DFT results

Calculations on K in an interstitial position (Kᵢ) in tausonite (STO) with DD-RSH-CAM (remark: a lower state may be missing; this method missed its lab check on levels) yield a 0–0 transition energy for hole capture starting from charge state 0 of 3.78 eV, a relaxation energy for hole capture in charge state 0 of 1.04 eV, an average phonon energy for hole capture in charge state 0 of 92 meV, a lower bound on the Huang–Rhys factor S for hole capture in charge state 0 of 11.3, a classical energy barrier for hole capture by multiphonon emission at charge 0 of 1.81 eV and a peak emission energy Eem for hole capture at charge 0 (if radiative) of 2.74 eV.